First-principles data

transition-state theory on ωB97M(2)//PBE0-D3(BJ) with Lindemann falloff run on gas-phase reaction HCOOH → CO2 + H2 (remark: the same calculation in ωB97M-V missed its lab check on main-group rates) finished: log10(k_uni/s⁻¹) at 300 °C, 100 Pa N2 buffer gas = -14.0
HSE06 on r2SCAN geometries run on amorphous indium zinc oxide with an atomic In:Zn ratio of 1:2, Zn atom (neighbours O at 1.95, 1.99 and 2.00 Å; H at 1.64 and 1.85 Å; nearest metal Zn at 2.80 Å; 1.64 Å from the defect) at an O vacancy holding two H (charge +1; as two H on metals; the missing O was bonded to 1 In and 3 Zn; nearest metals Zn at 1.7 Å, In at 1.9 Å, Zn at 2.2 Å, Zn at 2.7 Å and In at 3.2 Å) (remark: a learned potential made the glass; the isotropic part lacks core polarization; this form is never the stable one in HSE06) finished: isotropic HFCC of ⁶⁷Zn = -55.5 MHz, smallest-magnitude principal value of the ⁶⁷Zn hyperfine tensor = -36.6 MHz, ⁶⁷Zn hyperfine principal value (intermediate in magnitude) = -55.2 MHz, largest-magnitude principal value of the ⁶⁷Zn hyperfine tensor = -74.8 MHz
HSE06 + transition-state theory with a kT/h prefactor run on Ge dangling bond back-bonded to three Ge atoms near the Al2O3/Ge(001) interface, 0.7 Å into the Ge from interface 1, the upper (001) face of Ge against Al2O3, total charge +1, reaction: Ge-H + H on an anion → bare Ge + H2 (remark: one path at one site in one model; an end point may not be fully relaxed; the reactants have a lower arrangement; not checked against measurements) finished: log10(k_f/s⁻¹) with zero-point energy correction at 125 °C = -14.5, log10(k_f/s⁻¹) with zero-point energy correction at 400 °C = -3.1
a mean-field microkinetic model on RPBE//rev-vdW-DF2 (worse than guessing on published processes) run on ruthenium thermal ALD on the Ru(10-11) surface by alternating RuO4 and H2 pulses, doses: 10 Pa for 2 s then 100 Pa for 10 s, with 5 s purges (remark: this model missed its lab check; etching; that may be false, as this functional puts deposition too far uphill; etching may be this functional's error) finished: net Ru GPC at 400 °C = -46 atoms/nm²
HSE06 on r2SCAN+rVV10 geometries run on a free-standing (10-10) film of 5 cation layers cut from wurtzite (P63mc) AlN, bare (remark: not checked against measurements; the k-mesh can miss a band edge) finished: bulk-referenced electron affinity (average of the two surfaces) = 1.21 eV
ωB97M-V/SMD//B3LYP-D4 run on F⁻-promoted Si–O bond hydrolysis of the SiO2 cluster model SiF3-OSiH3 in water, 3 additional explicit water molecules, 1 M etchant, associative pathway, not the lowest path found (remark: this method missed its lab check; rough, as a constrained structure stands in for a saddle) finished: Δ‡G at 25 °C (greatest increase from the reactants or any preceding local minimum) = 66.0 kJ/mol
r2SCAN run on cubic Cu [Fm-3m, cubic], vacancy-mediated migration of Ag, replacing copper, with a copper-site vacancy as its partner finished: Bader charge on Ag in the most stable configuration = -0.14 e, local magnetic moment on Ag in the most stable configuration = 0.0 μ_B, relaxation volume Ω_rel of the lowest-energy state = 2.3 Å3, nearest silver-copper separation in the lowest-energy state = 2.55 Å
r2SCAN+rVV10 on rescaled rev-vdW-DF2 geometries run on atomic chlorine adsorbed on the Ni–Si-terminated (010) surface of NiSi, axes b < a < c, 1.7 Cl atoms/nm², most stable site (remark: the same calculation in rev-vdW-DF2 missed its lab check on pure metals) finished: adsorption energy (Cl taken from gaseous HCl minus ½ H2, negative if exothermic) = -1.40 eV
PBEsol on r2SCAN geometries run on Al substituting for Nb in amorphous NbN, arithmetic mean over sites (remark: not checked against measurements; a learned potential made the glass; sites were chosen for an easy hop of the host's atom) finished: solute–vacancy binding energy for an adjacent Nb vacancy (positive = attraction) = -0.02 eV, energy barrier for hopping into an adjacent Nb vacancy = 0.68 eV, vacancy-hop activation energy relative to Nb self-diffusion (migration barrier difference minus binding energy) = -0.97 eV
transition-state theory on optB88-vdW//r2SCAN+rVV10 run on bare tungsten(110), MoCl5 adsorbed on a full inhibitor layer of butyltrihydroxysilane (bound by Si(nBu)(OH)3 → SiC4H11O3* + ½ H2; 5.4 per nm²), less one molecule per cell,, cell footprint 1.48 nm² (remark: not checked against measurements; each molecule is taken to wait as the bound ion; the adsorbed precursor is ionized, so this holds only at about one per cell; the reference layer relaxed to a lower form; with estimated vibrations) finished: Arrhenius desorption activation energy of the intact molecule at 400 °C = 2.33 eV, log10(k_des/s⁻¹) for molecular desorption at 250 °C = -5.7, log10(k_des/s⁻¹) for molecular desorption at 400 °C = -0.6, log10(k_des/s⁻¹) for molecular desorption at 550 °C = 2.5
HSE06 on r2SCAN geometries run on Ge-doped 4H-SiC (P6₃mc, 3.0×10²¹ cm⁻³, 6.25% of Si sites substituted), periodic neutral impurity centers of 3m symmetry, hexagonal site with a first shell of 4 C, pristine r2SCAN lattice vectors, non-SOC calculation (remark: not checked against measurements; another form is close in energy, and other methods may prefer it) finished: ratio of doped to pristine conduction band velocity where E_F would lie with one electron per dopant, corrected for the array's zone folding = 0.98, spectral weight of the unfolded conduction band at the hypothetical E_F for n = N_dopant = 98 %, fraction of conduction-band weight on germanium at the level one electron per dopant would fill to = 2.9 %, projection of the pristine host conduction band onto the atom the dopant replaces, at the Fermi energy assuming one electron per dopant = 4.5 %
LAK with a full core hole on r2SCAN geometries run on low-density non-crystalline InGaZnO4 (mass density 5.53 g/cm³), O atom (neighbours In at 2.09 Å (which has 5 O), In at 2.21 Å (6 O), In at 2.22 Å (6 O), In at 2.45 Å (6 O)), sample 2, generated by quenching, no defect introduced, smeared by 1 eV, energy axis anchored to the peak position measured for ZnO (remark: not checked against measurements; a learned potential made the glass) finished: absolute height of the 1st of 3 peaks in the oxygen K-edge absorption spectrum = 0.94 Mb, cross section at the 2nd of 3 maxima in the O K-edge NEXAFS = 0.76 Mb, O K-edge absorption cross section at the 3rd of 3 peaks = 0.35 Mb
HSE06 ΔSCF on r2SCAN geometries run on amorphous gallium zinc oxide with an atomic Ga:Zn ratio of 1:2, Ga atom (neighbours O at 1.87, 1.92 and 2.02 Å; H at 1.55 Å; nearest metal Zn at 2.82 Å; 1.55 Å from the defect) at an O vacancy holding one H (charge +1; as H on metal; the missing O was bonded to 2 Ga and 1 Zn; nearest metals Ga at 1.7 Å, Zn at 2.9 Å, Ga at 3.0 Å, Zn at 3.4 Å and Zn at 3.4 Å) (remark: not checked against measurements; a learned potential made the glass; without the cell's charged background, about 0.2 eV higher per unit of positive charge) finished: Ga 2p core-level shift (CLS) from the mean Ga binding energy in the pristine film = 0.21 eV
LC-ωPBE-D3(BJ)/SMD//B3LYP-D4 run on wet-etch step in which aqueous F⁻ breaks the Nb-O bond of the Nb2O5 cluster model NbO(OH)2-ONbO(OH)2, plus 3 explicit H2O, etchant conc. 1 M, route beginning with attachment of the incoming group to the metal (remark: this method missed its lab check; the change with temperature is unreliable; the metal has fewer neighbors than in many solids, so may react far more easily than its film; the metal may hold too few waters; ωB97M-V's barriers on metals are below measured ones; forms with a further bridge, which can be much lower, were left out) finished: decadic logarithm of the Eyring–Polanyi rate per bond in s⁻¹ at 80 °C with etchant at 1 mol dm⁻³ = 5.1
PBEsol + a Boltzmann size-effect model run on tetragonal vanadium boride V3B2 [P4/mbm, tetragonal], Fuchs–Sondheimer p = 0, no grain-boundary scattering, averaged over orientations (remark: not checked against measurements; its bulk resistivity comes from a calculation that missed its lab check) finished: 295 K resistivity of a 5 nm-thick film = 22.6 micro-ohm cm, 295 K resistivity of a 10 nm-thick film = 16.3 micro-ohm cm, 295 K resistivity of a 20 nm-thick film = 12.9 micro-ohm cm, 295 K resistivity of a 50 nm-thick film = 10.7 micro-ohm cm
r2SCAN+rVV10//rev-vdW-DF2 run on O1-CoO2 (remark: has imaginary modes; open d shells are described poorly without a U; only collinear orders in a small cell were searched) finished: total magnetic moment per formula unit = 0.00 μ_B, largest atom-resolved magnetic moment = 0.94 μ_B
PBEsol run on antipolar orthorhombic (Pbca) ZrO2 doped with 18.8 cat.% Er, charge-compensated by oxygen vacancies on 4.69% of the O sites, σ = 0, single SQS configuration, Zr26Er6O61 (remark: not checked against measurements; the polar phase is strongly distorted; a more distorted form of the stress-free polar phase is lower; the antipolar phase is strongly distorted; a more distorted form of the stress-free antipolar phase is lower) finished: relative energy with respect to the ferroelectric Pca2_1 phase = -7.0 meV per formula unit
ωB97X-D3(BJ) run on gaseous CuH(acac)⁺, singlet, rearranged, cation of: (acetylacetonato)hydridocopper finished: stockholder (Hirshfeld) charge on Cu = 0.56 e
r2SCAN+rVV10 with HSE06 band edges run on monoclinic As2Se3 [C2/m, monoclinic], Cu substituting for As, 4i Wyckoff site, 6 Se neighbours, mean distance 2.68 Å, most favourable growth conditions, Δμ_Cu = -0.33 eV and Δμ_As = -0.22 eV relative to the elemental phases (remark: the defect may not keep this charge in a larger cell; not checked against measurements) finished: defect formation energy at the valence band maximum (q = +3) = 0.58 eV
B2GP-PLYP-D3(BJ)//ωB97X-D3(BJ) run on gas-phase reaction of Zn(O2CH) with a free electron to produce Zn and the O2CH⁻ anion (remark: not checked against measurements) finished: thermochemical reaction threshold ΔE(0 K) = -1.31 eV
optB88-vdW//rev-vdW-DF2 run on the reaction MoH2(EtCp)2(g) + 28/3 O3(g) → Mo(s) + 14 CO2(g) + 10 H2(g) (remark: this method missed its lab check, putting depositions too far uphill) finished: ΔE_el for the reaction = -67.24 eV, Gibbs free energy change at 200 °C for gaseous reactants and products each at 1 bar = -76.75 eV, Gibbs free energy change at 300 °C for gaseous reactants and products each at 1 bar = -78.47 eV, Gibbs free energy change at 400 °C for gaseous reactants and products each at 1 bar = -80.20 eV
ωB97M-V without VV10//ωB97X-D3(BJ) run on gaseous InH2(tBu), name: (tert-butyl)dihydridoindium finished: dipole moment μ = 0.72 D
ωB97M-V//ωB97X-D3(BJ) run on gas-phase Rh(CO)⁺ production via e⁻ + Rh(CO)(PF3) → Rh(CO)⁺ + PF3 + 2e⁻ (remark: not checked against measurements; unsure, as CCSD(T) disagrees) finished: thermochemical reaction threshold ΔE(0 K) = 9.01 eV
one-shot HSE06 on r2SCAN+rVV10 orbitals and geometries run on a free-standing (001) film of 2 cation layers cut from polar orthorhombic (Pca21) Hf0.5Zr0.5O2, polar axis c, Hf and Zr in alternate planes, with 1 × (F⁻ added on the positive face and O replaced by F on the negative face) per 26 Å² cell (remark: not checked against measurements; it may have no barrier to the lower form; only metastable) finished: surface energy σ (mean of both faces, relative to the crystal and free HF and H2O at 0 K) = 0.85 J/m^2, E − E_ref (ref.: bulk monoclinic P21/c with isolated HF and H2O at 0 K) = 772.1 meV per cation
HSE06 run on ferroelectric orthorhombic HfO2, Si substituting for Hf adjacent to C substituting for O, lowest-energy configuration for each charge state (remark: the supercell may bias an open shell's anisotropy; not checked against measurements) finished: min eig(P_ij), elastic dipole tensor, q = +1, E_F − E_VBM = 0 (positive for expansion) = -11.9 eV, elastic dipole tensor, middle principal component, q = +1, E_F at VBM, positive if the defect expands the lattice = 0.2 eV, highest principal component of the elastic dipole tensor, P_max (charge state +1, Fermi level at the valence band maximum, positive for expansion of the host) = 8.6 eV
rev-vdW-DF2 run on one Ge atom replacing one Si atom 1.4 Å under the Si-terminated (111) face of NiSi2 (remark: this method missed its lab check on pure metals) finished: reaction energy ΔE for host + Ge(s) → Ge-substituted host + Si(s) = 0.53 eV, impurity segregation energy, E(this site) − E(same site type 4.6 Å deep) = 0.10 eV
r2SCAN run on amorphous In-Ga-Zn oxide (In:Ga:Zn = 4:2:3), Zn atom (bonded to 4 O; 2.38 Å from the defect) at interstitial H (charge -1; as H on metal; nearest metals In at 1.8 Å, In at 2.2 Å, Zn at 2.4 Å, In at 2.5 Å and In at 3.1 Å) (remark: such values missed their lab check; a learned potential made the glass; usually not the lowest form at this charge; the sign means little, as η is near 1) finished: nuclear quadrupole coupling constant C_Q of ⁶⁷Zn = 20.3 MHz, asymmetry parameter η of the electric field gradient tensor = 0.99
harmonic transition-state theory on RPBE//rev-vdW-DF2 run on surface dissociation step AlH(CH2CHCH2)* + * → Al(CH2CHCH2)* + H* on Al/Ni-terminated NiAl(110) finished: lg(k_fwd/s⁻¹) at 200 °C = 12.5, lg(k_fwd/s⁻¹) at 300 °C = 12.7, lg(k_fwd/s⁻¹) at 400 °C = 12.7, 300 °C reverse rate constant per site at unit coverages, log10(k/s⁻¹) = 11.5
rev-vdW-DF2//r2SCAN+rVV10 run on α-cristobalite SiO2(101) with 4.9 ≡Si-OH per nm² (one OH per surface Si bearing it), etch step (*CH2)2(*O)SiF + HF(g) + H2O(g) → (*CH2)(*O)SiF2 + *CH3 + H2O(g) (HF breaking the Si-C back bond, with H2O as the proton's relay; CH2 in place of two of the site's O neighbours), simulation cell with a 1.63 nm² cross-section parallel to the surface (remark: not checked against measurements) finished: pre-reaction coadsorption energy of both molecules, negative when bound = -1.28 eV, overall reaction energy, separated reactants to separated products = -0.81 eV, ΔE from separated reactants to adsorbed products, prior to desorption = -1.32 eV, desorption energy of the volatile product = 0.51 eV
HISS run on a-In-Ga-O with an In:Ga atomic ratio of 1:5 (remark: a learned potential made the glass; larger cells give narrower gaps) finished: computed band gap with tail states = 4.13 eV
PBEsol run on Fe [Im-3m], cleavage through a sheet of Cu on Fe sites in the (110) plane, 4.55 Cu per nm² or 1 per 4 primitive cells of the plane, neutral cell, cut between atomic planes 1.97 Å apart, with Cu on the relaxed surface after cleaving finished: QTAIM atomic charge q(Cu) = -0.30 e, shortest Cu-Fe interatomic distance = 2.415 Å, Cu height above the topmost host atom = 0.00 Å, Cu magnetic moment = 0.13 μ_B
scalar-relativistic r2SCAN run on an isolated pair of neutral Te and I atoms, lowest electronic state found, spin-unrestricted (remark: spin-contaminated, so the true ground state's may differ) finished: excess of α over β electrons at an interatomic distance of 0.9 Å = 1